Computed values

[rev-vdW-DF2] surface reaction CH3OH(ads) + I(ads) → CH3O(ads) + HI(ads) on Mo(110) (remark: this method missed its lab check): barrier height from the separately adsorbed reactants = 1.26 eV
[r²SCAN+rVV10//rev-vdW-DF2] surface reaction CCHCHCHCH(C)O(ads) + O(ads) → CCHCCHCH(C)O(ads) + OH(ads) on Ru(10-15) (remark: the same calculation in rev-vdW-DF2 missed its lab check; a much lower path may exist): barrier height from the separately adsorbed reactants = 2.18 eV
[r²SCAN+rVV10//rev-vdW-DF2] the reaction TiCl4* + AlI2* → AlClI2* + TiCl3* on Al-terminated γ-TiAl(110) (remark: the same calculation in rev-vdW-DF2 missed its lab check; the slab's lower magnetic state isn't used; further bonds break past the saddle): barrier height from the separately adsorbed reactants = 0.52 eV
[rev-vdW-DF2] formation of C2H6* and Al* from Al(C2H5)* and H* on the Al-terminated Al3Ta (110) facet (remark: this method missed its lab check; a lower minimum lies just before the saddle): barrier height from the separately adsorbed reactants = 1.24 eV
[rev-vdW-DF2] step Si3H8* + Cl* → SiH3SiH2SiH2* + HCl* on the Si-terminated (111) facet of the C54 phase of TiSi2 (remark: this method missed its lab check): barrier height from the separately adsorbed reactants = 1.18 eV
[RPBE//rev-vdW-DF2] reaction Ni(Cp)* + H* → Ni* + CpH* on Ni(111) (remark: a lower path, on which other bonds change too, may exist; only an estimate, as no saddle converged): barrier height from the separately adsorbed reactants = 2.03 eV
[rev-vdW-DF2] reaction Ir(C2H4)2(Cp)* + H* → Ir(C2H4)2* + CpH* on Ir(111) (remark: this method missed its lab check; the path may rise further; only an estimate, as no saddle converged): barrier height from the separately adsorbed reactants = 1.22 eV
[optB88-vdW//rev-vdW-DF2] Zn(C2H5)_ads + WCl5_ads → Zn(C2H5)Cl_ads + WCl4_ads over W(110) (remark: the same calculation in rev-vdW-DF2 missed its lab check; close to its periodic image, so may depend on the cell's size; only an estimate, as no saddle converged; a reactant or product has no intact minimum): barrier height from the separately adsorbed reactants = 0.76 eV